Q: What does PBEsol give for SnAuNi2 [Amm2]?
A: The average volume per atom is 14.5 Å³ per atom.